Ga6MgCa5 (Immm, #71)
functional: r²SCAN
permittivity at 633 nm (ε1): -12
permittivity at 633 nm (ε2): 14

GeSb4Te4 (P-3m1, #164)
functional: r2SCAN+rVV10
permittivity at 633 nm (ε1): -18
permittivity at 633 nm (ε2): 49

Ti4ZnN2 (Cmcm)
functional: r²SCAN
permittivity at 633 nm (ε1): 2.2
permittivity at 633 nm (ε2): 21

IrNi3La2Sb4 (P-4m2, #115)
functional: r²SCAN
permittivity at 633 nm (ε1): 0.70
permittivity at 633 nm (ε2): 16

AgAu12Al6 (R-3)
functional: r²SCAN
permittivity at 633 nm (ε1): -15
permittivity at 633 nm (ε2): 18

Cu2Nb3N (P4_132, #213)
functional: r²SCAN
permittivity at 633 nm (ε1): 2.5
permittivity at 633 nm (ε2): 25

SnZn6Ca12 (Im-3, #204)
functional: r²SCAN
permittivity at 633 nm (ε1): -9.1
permittivity at 633 nm (ε2): 9.9

PdCo2Se4 (C2/m, #12)
functional: r²SCAN
permittivity at 633 nm (ε1): -2.2
permittivity at 633 nm (ε2): 18

Zr4ZnS8 (R-3m, #166)
functional: r²SCAN
permittivity at 633 nm (ε1): 7.6
permittivity at 633 nm (ε2): 1.2

InCu2Te3 (Imm2, #44)
functional: r2SCAN+rVV10
permittivity at 633 nm (ε1): 8.0
permittivity at 633 nm (ε2): 3.1

Ni9S8 (Fm-3m, #225)
functional: r²SCAN
permittivity at 633 nm (ε1): -0.77
permittivity at 633 nm (ε2): 17

Ga2AuCu (Imm2, #44)
functional: r²SCAN
permittivity at 633 nm (ε1): -9.0
permittivity at 633 nm (ε2): 34